crystal & space group & method & valence-band spin-splitting energy [meV] & valence-band spin-splitting strength αv [eV Å] & conduction band spin-splitting energy [meV] & CB spin-splitting coefficient α [eV Å] \\
\hline
orthorhombic ScAg2F5 & #62 & r2SCAN+SOC & 0.00 & 0.00 & 0.00 & 0.00 \\